Computed values

Formula & Space group & System & Method & Remark & Result \\
\hline
Y2IrSi2 & C2/m, No. 12 & - & DFT-r2SCAN & - & mean atomic volume 19.6 Å^3/atom \\
Mg4Sc5Au & P4/mmm & neutral Au vacancy, 40-atom cell, from the pure elements & BLYP & doubtful: it includes the strain energy of another functional's geometry & energy of formation 2.42 eV \\
Cd2Hg3STe4 & Cm, No. 8 & neutral Te vacancy (site 4 of 4), 30-atom simulation cell, with respect to the elemental phases & SCAN+rVV10 & doubtful: it includes the strain energy of another functional's geometry & energy of formation 1.12 eV \\
Ca4Al6O13 & I-43m & C substituting for Al, 1 in 12 & PET-OMat-S (machine-learned potential) & - & substitution energy 6.24 eV \\
MgZrNb2O8 & P2, No. 3 & - & DFT-HSE06 & - & lattice parameter along the a axis 4.803 Å; b 5.694 Å; unit-cell edge length c 5.070 Å \\
LaBiO3 & Pnma, No. 62 & (100) surface, 12.9 Å thin film & DFT-r2SCAN & - & ionization energy 5.51 eV \\
Li3CeSb2 & P-3m1, No. 164 & (10-10) surface, 3.9 Å thin film & DFT-HSE06 & - & maximum spin magnetic moment on a single atom 0.999 Bohr magnetons \\
CaYPt2 & Fm-3m & Ir substituting for Pt, 1 in 16 & DFT-HSE06 & - & density of states within about 0.4 eV of the Fermi energy 0.358 states/eV per atom \\